{"compound": "Al replacing Hf in the TiN(001)/m-HfO2(010)/TiN(001) stack with 7.5 additional O per square nanometre", "system": "10.8 Å from the electrode's outer plane at interface 2, in the monoclinic HfO2, at a site bonded to 7 O, 9.4×10¹³ per cm²", "method": "r2SCAN", "remark": "one site in one model; not checked against measurements", "formation energy at the electrode's Fermi level, against fcc Al and hcp Hf [eV]": 2.94}